First-principles data

We ran RPBE on rescaled r²SCAN geometries on a hydrogen interstitial (H$_\text{i}$) in NbB$_{2}$ in P6/mmm, No. 191 (P_H$_{2}$ = 1 bar, solid solution only, compounds not considered) (remark: not checked against measurements; the real crystal is probably full of vacancies, unlike this ideal one) and found that its log10 of the solubility in H atoms per host atom (100 °C) is -36.3, its log10 of the solubility in H atoms per host atom (400 °C) is -21.7 and its log10 of the solubility in H atoms per host atom (800 °C) is -14.9. When the bound vacancy–hydrogen pair in Ta in P4$_{2}$/mnm, No. 136 (the lowest of the inequivalent Ta sites, equilibrium vacancy concentration, 1 bar H$_{2}$, compound formation suppressed) is calculated with RPBE on rescaled r²SCAN geometries (remark: not checked against measurements), the log10 of the solubility in H atoms per host atom (100 °C) is -35.0, the log10 of the solubility in H atoms per host atom (400 °C) is -21.0 and the log10 of the solubility in H atoms per host atom (800 °C) is -14.5.